DFT results

Q: What does DFT (PBEsol) give for Ta incorporated on the vanadium sublattice (site 2 of 4) in ZrNb3V8 [P3m1] (1 of 24 replaced)?
A: The electronic DOS in a window of about ±0.4 eV centered on the Fermi energy is 1.118 states/eV per atom.

Task: estimate the mBEEF result for Ti incorporated on the Zr sublattice in Zr2Si [I4/mcm] (1 of 16 replaced).
Answer: electronic DOS in a window of about ±0.4 eV centered on the Fermi energy 0.569 states/eV per atom

Q: What does r2SCAN+SOC give for a neutral missing Se atom in CuAl2Se4 [P-42m] (cell size N_atoms = 28)?
A: The electronic DOS in a window of about ±0.4 eV centered on the Fermi energy is 0.474 states/eV per atom.

Q: What does DFT (PBEsol) give for Mn incorporated on the Cu sublattice (site 2 of 3) in Y6PdCu5 [Cmmm] (1 of 15 replaced)?
A: The electronic DOS in a window of about ±0.4 eV centered on the Fermi energy is 0.756 states/eV per atom, the spin polarisation in the vicinity of the Fermi level is -10.11 %, the net μ_spin per cell is 3.158 Bohr magnetons and the highest spin magnetic moment among all atomic sites is 3.380 Bohr magnetons.

Q: What does TM give for RuRhNi2Al4 [P4/mmm]?
A: The electronic DOS in a window of about ±0.4 eV centered on the Fermi energy is 0.444 states/eV per atom.

Task: estimate the r2SCAN meta-GGA result for a neutral Pt antisite on the As site (site 3 of 3) in La2MnPt3As4 [P-4m2] (cell size N_atoms = 30) (remark: not the ground state).
Answer: electronic DOS in a window of about ±0.4 eV centered on the Fermi energy 0.376 states/eV per atom, spin polarisation in the vicinity of the Fermi level -6.77 %, net μ_spin per cell 12.51 Bohr magnetons and highest spin magnetic moment among all atomic sites 4.055 Bohr magnetons

Q: What does DFT (PBEsol) give for Zn at a substitutional site in bcc V (1 of 32 replaced)?
A: The electronic DOS in a window of about ±0.4 eV centered on the Fermi energy is 1.485 states/eV per atom.

Q: What does DFT (PBEsol) give for Li substituting for Ga (site 1 of 3) in Sc4Ga3Ge [Pmm2] (1 in 12)?
A: The electronic DOS in a window of about ±0.4 eV centered on the Fermi energy is 0.807 states/eV per atom.